First-principles data

Q: What does r2SCAN with a full core hole give for an O atom (neighbours Ga at 1.85 Å (which has 4 O), Zn at 1.87 Å (3 O), Zn at 1.97 Å (4 O)) in amorphous InGaZnO4 of low density (5.53 g/cm³) (defect-free, quenched sample 3, 1 eV broadening, energy scale calibrated to ZnO's measured peak) (remark: not checked against measurements; a learned potential made the glass)?
A: The X-ray absorption cross-section σ at O K-edge peak 1 of 3 is 1.26 Mb, the cross section at the 2nd of 3 maxima in the O K-edge NEXAFS is 0.68 Mb and the O K-edge absorption cross section at the 3rd of 3 peaks is 0.53 Mb.